At the TM level, substitutional phosphorus on the carbon site in Hf2PbC MAX phase (1 in every 8 substituted) (remark: doubtful: it includes the strain energy of another functional's geometry) shows a substitutional energy of 0.62 eV.
According to HISS, a (100) slab of Na2LiPSe4 (I-4) (7.1 Å thick film) has a calculated Eg (direct) of 3.364 eV.
According to PBEsol+D3(BJ), a neutral vacancy on the selenium sublattice (site 1 of 5) in Ga7AlSe5S3 (P3m1) (48-atom supercell) has a calculated largest energy gap near the Fermi level of 0.620 eV and a calculated energy gap between occupied and unoccupied states of 0.620 eV.
According to r2SCAN meta-GGA, La3Pt4Zn4 (Immm) has an enthalpy of formation of -0.97 eV/atom.
At the optB88-vdW level, substitutional calcium on the silver site in AgBC4N4 (P-43m) (1 in every 4 substituted) shows a total spin magnetic moment of the cell of 0.999 Bohr magnetons and a highest spin moment of any atom of 0.132 Bohr magnetons.
According to r2SCAN+SOC, substitutional sodium on the strontium site in SrAuSbSe3 (P2_1/m) (1 in every 4 substituted) (remark: doubtful: it includes the strain energy of another functional's geometry) has a substitutional energy of 2.43 eV.
According to DFT (PBEsol), substitutional platinum on the nickel site in Co2Ni2Cu3 (R-3m) (25% Pt doping) has an electronic DOS in a window of about ±0.4 eV centered on the Fermi energy of 0.902 states/eV per atom, an electron spin polarization in an energy window around EF of -59.04 %, a total spin magnetic moment of the cell of 8.505 Bohr magnetons and a highest spin moment of any atom of 1.702 Bohr magnetons.
According to r2SCAN meta-GGA, Ti4InN2Se (Amm2) has an a-axis lattice constant of 12.60 Å, a lattice constant b of 3.182 Å, a c of 5.511 Å, a mass per unit volume of 6.212 g/cm3, a mean nearest-neighbor separation of 2.281 Å and a mean bond length at the Se site for 6-fold coordination of 2.602 Å.